Calculated properties

r²SCAN gives tetragonal PdTa$_{2}$Sb$_{3}$ (P-4m2) a ΔH$_{f}$ of -0.13 eV atom⁻¹.

B3LYP gives orthorhombic GaIn$_{7}$P$_{2}$As$_{6}$ (Pmm2) a calculated smallest direct gap of 0.846 eV.